r2SCAN meta-GGA gives an O atom (bonded to 2 In, 1 Ga and 1 Zn; 2.56 Å from the defect) at interstitial H (charge -1; as H on metal; nearest metals Ga at 1.7 Å, Zn at 1.8 Å, Ga at 2.5 Å, In at 2.9 Å and In at 3.2 Å) in a-InGaZnO4 obtained at a quenching rate of 3 K ps⁻¹ (remark: such values missed their lab check; a learned potential made the glass; usually not the lowest form at this charge) a quadrupole coupling C_Q of ¹⁷O of -1.04 MHz and a field-gradient asymmetry η of 0.44.
HSE06-D3//r2SCAN+rVV10 predicts that AlMe2(OiPr) adsorbed on α-cristobalite SiO2(101) with 2.4 OSiMe3 and 2.4 OH per nm² (molecularly adsorbed at 0.61 per nm²) (remark: not checked against measurements; distant slab atoms move, so it may depend on the cell's size; one of several forms of this termination; counts from the monomer, though the vapour can be largely dimers) has an adsorption energy (negative if bound) of -1.12 eV.